DFT results

| formula | symmetry | functional | result |
|---|---|---|---|
| CaBi6V4O20 | P-1, #2 | GW (G0W0 from r2SCAN) | computed VBM–CBM gap 4.48 eV |
| NaVTe2 | C2/m | r2SCAN+rVV10 | mean atomic volume 25.9 Å^3/atom |
| MgPt2Al | Fm-3m, #225 | r2SCAN | Mg–Pt nearest-neighbor distance 2.68 Å; Pt–Al nearest-neighbor distance 2.68 Å |
| LaBiO2S | P2_1/m, #11 | r2SCAN | effective hole mass 7° away from the [101] direction 0.48 m₀; b-axis hole mass m_h,b 3.7 m₀; effective hole mass 17° away from the [10−1] direction 4.4 m₀ |